Simulation summary

TiW [Cmmm] was studied in TPSS, where its electronic DOS in a window of about ±0.2 eV centered on the Fermi energy equals 1.381 states/eV per atom and its ⟨v_F⟩ equals 4.002 10⁵ m/s. ZrW2TaSi4 [Pm] was studied in AM05, where its electronic DOS in a window of about ±0.2 eV centered on the Fermi energy equals 0.604 states/eV per atom.